Calculated properties

compound & functional & computed min. direct gap [eV] & experiment \\
\hline
GaAs & PBE & 0.154 & band gap 1.35 eV (cubic) \\